DFT results

r2SCAN run on V_O defect in the interface region of GeO2 on Ge(110), at a depth of 4.4 Å in amorphous GeO2 from interface 1, 2-fold coordinated by Ge (remark: one site in one model; shallow levels aren't counted) finished: stable charge across the gap of Ge = 0.00 e